First-principles data

## NiP2TeO8 [P-1]
r2SCAN+U results
mean Bader basin volume V_Bader of Ni: 11.3 Å^3
mean Bader basin volume V_Bader of P: 2.9 Å^3
mean Bader basin volume V_Bader of Te: 15.6 Å^3
mean Bader basin volume V_Bader of O: 15.8 Å^3

## BaRh2Al3 [Cmcm]
r2SCAN meta-GGA results
density of states at the Fermi energy: 0.43 per eV per atom

## Ba2ScAu3Sb4 [P-4m2]
r2SCAN+rVV10 results
average volume per atom: 27 Å^3/atom

## HfMnRh2 [Fm-3m]
r2SCAN meta-GGA results
DOS at E_F with SOC: 0.19 per eV per atom
SOC-corrected cohesive energy: 5.77 eV atom⁻¹